With DFT (LDA), we obtain for filled beta-cristobalite-type TaCsN2 an incompressibility of 115 GPa.